Calculated properties

| Compound | Space group | Method | Mean distance from the Au site to its 4 nearest neighbours [Å] |
|---|---|---|---|
| Au2Al2Se3Te | C2 | PBE | 2.754 |